Calculated properties

At the HSE06 hybrid DFT level, YZnPO (R-3m, #166) shows a volume of 16.5 Å³/atom. According to r2SCAN meta-GGA, Ag2CdSnO4 (silver cadmium tin oxide) (C2/m, #12) has a volume of 15.0 Å³/atom. At the r2SCAN meta-GGA level, YScNbN3 (P3m1) shows a volume of 12.0 Å³/atom. According to r2SCAN meta-GGA, ThMo2Ge2 (thorium molybdenum germanide) (Imma, #74) has a volume of 20.1 Å³/atom. At the r2SCAN+rVV10 level, NaGeS2 (R-3m, #166) shows a volume of 19.0 Å³/atom. According to r2SCAN meta-GGA, RuRhIrZnGa2Ge2 (Pnn2, #34) has a volume of 14.9 Å³/atom. According to r2SCAN meta-GGA, MgTiB4 (magnesium titanium boride) (P6/mmm, #191) has a volume of 9.0 Å³/atom. At the B3LYP level, Ti3SnO8 (titanium tin oxide) (Pm, #6) shows a volume of 12.3 Å³/atom. At the r2SCAN+rVV10 level, Rb12Ag3O5 (rubidium silver oxide) (P321, #150) shows a volume of 27.9 Å³/atom. According to r2SCAN meta-GGA, Si11As7 (P2/m, #10) has a volume of 25.8 Å³/atom. At the r2SCAN+rVV10 level, Zn2BiSb3 (zinc bismuth antimonide) (P41, #76) shows a volume of 31.5 Å³/atom. According to r2SCAN+rVV10, Mg2CdSb2 (magnesium cadmium antimonide) (P42/nmc, #137) has a volume of 29.3 Å³/atom. At the r2SCAN meta-GGA level, Na5Nd4Si4O16F (I-4, #82) shows a volume of 13.0 Å³/atom. According to r2SCAN meta-GGA, Ni5O4S (P63/mmc, #194) has a volume of 9.9 Å³/atom. According to r2SCAN meta-GGA, MgTiNb2O8 (magnesium titanium niobium oxide) (P2, #3) (treated as non-magnetic) has a volume of 11.0 Å³/atom. At the r2SCAN meta-GGA level, Al3Te5 (P21/c) shows a volume of 34.9 Å³/atom.